[r2SCAN+rVV10] RuSb2(101)/SnO2(110): ideal work of separation = 1.43 J/m2, shortest distance across the interface = 2.03 Å, interface dipole Δ = -1.39 eV
[r2SCAN+rVV10] R-3c Ga2O3(0001) on R-3m GeSb2Te4(0001): ideal work of separation = 0.438 J/m2, shortest distance across the interface = 2.89 Å, interface dipole Δ = 0.906 eV
[r2SCAN+rVV10] TaN(10-10) (P-6m2)/In2O3(110) (remark: this method failed a lab check: work of separation): ideal work of separation = 1.40 J/m2
[r2SCAN+rVV10] Os(0001) bonded to Sc2O3(110) (remark: this method failed a lab check: a work of adhesion's change between two substrates): ideal work of separation = 1.62 J/m2, adhesion energy Wad (capped at twice the metal's surface energy) = 1.62 J/m2, Young's contact angle = 124 °
[r2SCAN+rVV10] ZrSe3(001)/BaSiO3(001): ideal work of separation = 0.309 J/m2, shortest distance across the interface = 2.99 Å, interface dipole Δ = 0.380 eV
[r2SCAN+rVV10] Pm-3n Nb3Pt(100) on Im-3m W(100): ideal work of separation = 5.60 J/m2, shortest distance across the interface = 2.70 Å, contact potential difference V_CPD = -0.647 eV
[r2SCAN+rVV10] CuGaTe2(110)/CaMg2Sb2(10-11): ideal work of separation = 0.353 J/m2, shortest distance across the interface = 2.68 Å, interface dipole Δ = 1.01 eV
[r2SCAN+rVV10] I4/mmm In(101) on Fd-3m PrPt2(100), fit 2: ideal work of separation = 2.31 J/m2, shortest distance across the interface = 2.68 Å, contact potential difference V_CPD = -0.260 eV
[r2SCAN+rVV10] LuPd(110)/hexagonal La(0001): ideal work of separation = 2.01 J/m2, shortest distance across the interface = 2.94 Å, contact potential difference V_CPD = 0.209 eV
[r2SCAN+rVV10] Co(0001) bonded to BaO(001) (remark: this method failed a lab check: a work of adhesion's change between two substrates): ideal work of separation = 1.12 J/m2, adhesion energy Wad (capped at twice the metal's surface energy) = 1.12 J/m2, Young's contact angle = 124 °
[r2SCAN+rVV10] Cmcm Hf3AlN(021) on Pm-3m TbZn(110): ideal work of separation = 2.85 J/m2, shortest distance across the interface = 2.47 Å, contact potential difference V_CPD = 0.572 eV
[r2SCAN+rVV10] LaNi2(111)/YSb(100): ideal work of separation = 1.21 J/m2, shortest distance across the interface = 2.61 Å, contact potential difference V_CPD = -0.978 eV